Calculated properties

We ran r2SCAN0 on orthorhombic CsMgAlF$_{6}$ (space group Imma, #74) and found that its magnetization M is 0.00 Bohr magnetons per atom.